Computed values

[WC] tetragonal rutile VO2(101) slab, 4.8 Å slab: work function φ = 5.06 eV; vs measured: VO2 (P21/c): work function = 4.81 eV
[HSE06 hybrid DFT] Ba3Au(11-20) slab in #166, 9.2 Å slab: work function φ = 2.34 eV
[DFT (PBEsol)] D03 Fe3Ge(110) slab, 8.0 Å slab: work function φ = 4.75 eV
[HSEsol] Y4ScAg5(101) slab in #123, 10.3 Å slab: work function φ = 3.52 eV
[vdW-DF2] Rh2O3(II), (010) facet, 10.3 Å slab: work function φ = 5.73 eV
[vdW-DF-cx] Mg2Pd2In3(100) slab in #12, 13.7 Å slab: work function φ = 4.16 eV
[r2SCAN meta-GGA] Hf2As in P-62m, (10-10) surface, 12.5 Å film: work function φ = 3.96 eV
[HSE06 hybrid DFT] ordered Sb2S0.5Te2.5, P_{Te} defect (site 3 of 3) in a sheet, substituted fraction x = 1/10: work function φ = 4.98 eV
[r²SCAN+D3(BJ)] NbSeTe in R3m, sheet, 3 layers (remark: doubtful): work function φ = 5.44 eV
[HSE06 hybrid DFT] In3Te in P4/mmm, (110) surface, 11.1 Å film: work function φ = 4.08 eV
[r2SCAN meta-GGA] Au3Sb2 in R-3m, (11-20) surface, 5.9 Å film: work function φ = 4.49 eV
[HSE06 hybrid DFT] Sc2Se, (100) film, about 7 Å thick, with Lu for the outermost Sc (remark: doubtful: this k-mesh is coarse for a metal): work function φ = 3.32 eV
[r2SCAN meta-GGA] SrMg2SnSi(100) slab in #107, 4.6 Å slab: work function φ = 3.07 eV
[MGGAC] MgLaRu(10-10) slab in #189, 18.8 Å slab: work function φ = 2.72 eV
[HSE06 hybrid DFT] γ-SrRh2As2(100) slab, 8.1 Å slab: work function φ = 4.01 eV
[DFT (PBEsol)] ZnIn8, thin film exposing the (100) face, film thickness ~10 Å, {110}-oriented with respect to the parent cubic axes: work function φ = 3.84 eV
[HSE06 hybrid DFT] Ca2LaRh(110) slab in #63, 3.7 Å slab: work function φ = 2.52 eV
[DFT (PBEsol)] NbW in Amm2, (110) surface, 8.3 Å film: work function φ = 3.98 eV
[HSE06 hybrid DFT] AuZn5 in P21/m, (100) surface, 7.7 Å film: work function φ = 4.25 eV
[SOGGA] Ti5Ru3(110) slab in #123, 4.3 Å slab: work function φ = 4.23 eV
[DFT (PBEsol)] Al2AsBi(110) slab in #122, 6.4 Å slab (remark: doubtful): work function φ = 4.84 eV
[SCAN+rVV10] TaNb2W2Mo in Amm2, (010) surface, 9.0 Å film: work function φ = 4.74 eV
[r²SCAN+rVV10] Ti2Ni3Si4 in Cmce, (110) surface, 9.4 Å film: work function φ = 4.71 eV
[vdW-DF2] Ti6TaIn5(010) slab in #65, 13.1 Å slab: work function φ = 4.10 eV
[HSE06+D3(BJ)] ScHfTe4 in #10, two-dimensional crystal, 3 layers thick: work function φ = 5.82 eV
[r²SCAN+SOC] HfTi2C in Cmmm, (100) surface, 11.4 Å film: work function φ = 4.06 eV
[r2SCAN meta-GGA] rock salt PuAs(001) slab, 11.5 Å slab: work function φ = 3.77 eV
[DFT (PBEsol)] Sc2ZrNiAu2Al3, thin film exposing the (010) face, ~12 Å thick ({10-10} of the parent hexagonal lattice), outermost Au replaced by Hg: work function φ = 3.84 eV
[optB88-vdW] Sc6Sn2O, thin film exposing the (0001) face, thickness t ≈ 10 Å (ordered-cell indices), Y substitution at the outermost Sc sites: work function φ = 3.73 eV
[DFT (PBEsol)] Ta3Ru2Al(110) slab in #123, 6.3 Å slab: work function φ = 4.57 eV
[r2SCAN meta-GGA] TiTaMn, thin film exposing the (110) face, thickness ≈ 11 Å, Fe substituted for the outermost Mn: work function φ = 4.30 eV
[r2SCAN meta-GGA] Mg5Y(10-10) slab in #155, 4.8 Å slab: work function φ = 3.64 eV